Computed values

[r²SCAN] CaNb3C4 in R-3m: specific surface energy of the easiest face in its most favourable termination = 1.04 J m⁻²
[r²SCAN] monoclinic Sc6Se5 in C2/m, monoclinic: specific surface energy of the easiest face in its most favourable termination = 0.46 J m⁻², work function Φ for the most stable facet and termination = 3.13 eV
[GGA-PBEsol] trigonal F2La2P in P-3m1, trigonal: specific surface energy of the easiest face in its most favourable termination = 0.40 J m⁻², work function Φ for the most stable facet and termination = 2.26 eV
[r2SCAN+rVV10] rhombohedral KSb2Te2ThY2 in R3m, rhombohedral: specific surface energy of the easiest face in its most favourable termination = 0.93 J m⁻²